First-principles data

IrTl2AsO8 (Cmmm, no. 65) by MACE-MPA-0 (machine-learned potential) -> formation energy -0.91 eV per atom
In5Ga3Sb4As4 (R3m) by PET-MAD-S 1.6 (machine-learned potential) (remark: without LO-TO splitting) -> highest zone-center phonon frequency 253 cm⁻¹
Li2AgAsSeS3 (Cm, no. 8), biaxially strained by +2.4% in the (100) plane by HSE06 -> volume 22.4 Å³ per atom
W8Re (I4/mmm, no. 139), constrained to the Nb8Re lattice by HSE06 -> computed band gap 0.00 eV